First-principles data

Formula & Symmetry & Functional & Shear modulus [GPa] & Young's modulus (Y) [GPa] & Negative ratio of transverse to axial strain & Mass density [g cm⁻³] & Bulk modulus (K) [GPa] & Universal anisotropy index A^U \\
\hline
ScNb3(PO4)6 & R3 & r2SCAN meta-GGA & 41.0 & 102 & 0.24 & 3.03 & 61.2 & 1.6 \\
BaMg4Ga & Pmma, No. 51 & r2SCAN meta-GGA & 19.9 & 48.9 & 0.23 & 3.08 & 29.3 & 1.4 \\
HTeO3 & Pna21, No. 33 & r2SCAN+rVV10 & 35.3 & 85.5 & 0.21 & 5.15 & 48.5 & 0.22 \\
CsRb2TlBr4 & P2/m & r2SCAN+rVV10 & 6.7 & 17.8 & 0.32 & 4.22 & 16.6 & 5.9 \\
C5H5AgO4 & P21, No. 4 & r2SCAN+rVV10 & 5.4 & 14.8 & 0.36 & 2.68 & 17.1 & 5.4 \\
Cs3P7 & P41 & r2SCAN+rVV10 & 5.7 & 15.1 & 0.32 & 3.02 & 13.9 & 0.39 \\
ZrPtZn3 & P21/m, No. 11 & r2SCAN meta-GGA & 52.8 & 140 & 0.33 & 10.2 & 130 & 1.6 \\
W2NiIr9 & P4/mmm, No. 123 & r2SCAN meta-GGA & 210 & 525 & 0.25 & 21 & 348 & 0.22 \\